Simulation summary

trigonal Ca2AsH [P-3m1] by DFT (r2SCAN) (remark: without LO-TO splitting) => top optical phonon 519 cm-1
monoclinic Rb5AgC2O6F2 [Pm] by DFT-PBEsol (remark: without LO-TO splitting) => top optical phonon 1464 cm-1
monoclinic Cs2TeBr4I2 [C2/m] by DFT (r2SCAN) (remark: without LO-TO splitting) => top optical phonon 182 cm-1
hexagonal Ni3InSn2 [P6/mmm], +3% biaxial strain in the (0001) plane, other dimensions held by DFT (r2SCAN) (remark: without LO-TO splitting) => top optical phonon 229 cm-1
orthorhombic RhCu3 [Pmmm] by DFT-PBEsol (remark: without LO-TO splitting) => top optical phonon 256 cm-1
cubic ScIrSn [F-43m] by DFT (r2SCAN) (remark: without LO-TO splitting) => top optical phonon 221 cm-1
In3AlNAs3 [Cm] by DFT-PBEsol (remark: without LO-TO splitting) => top optical phonon 465 cm-1
orthorhombic Hf2CdN [Cmcm] by hybrid DFT (HSE06) (remark: without LO-TO splitting) => top optical phonon 557 cm-1
tetragonal SrScSb [I4/mmm] by DFT (r2SCAN) (remark: without LO-TO splitting) => top optical phonon 218 cm-1
orthorhombic HfTaNbC3 [Imm2] by DFT (r2SCAN) (remark: without LO-TO splitting) => top optical phonon 648 cm-1
trigonal SnSi3Ge4 [P3m1] by DFT-PBEsol (remark: without LO-TO splitting) => top optical phonon 447 cm-1
cubic potassium hexafluorotantalate [Fm-3m] by DFT (LDA) (remark: without LO-TO splitting) => top optical phonon 709 cm-1
Ta2Ni2Sn [Cmmm], on the lattice of Zr2Ni2Sn by DFT-PBEsol (remark: without LO-TO splitting) => top optical phonon 269 cm-1
orthorhombic Cu2GeS2Se [Imm2], -0.5% biaxial strain in the (001) plane by MACE-MPA-0 (machine-learned potential) (remark: without LO-TO splitting) => top optical phonon 330 cm-1
cubic CrNi3 [Pm-3m], on the lattice of CrIr3 by DFT-PBEsol (remark: without LO-TO splitting) => top optical phonon 152 cm-1
tetragonal RbMgAgTe2 [I-4m2], +0.5% uniaxial strain along [001] by DFT (r2SCAN) (remark: without LO-TO splitting) => top optical phonon 251 cm-1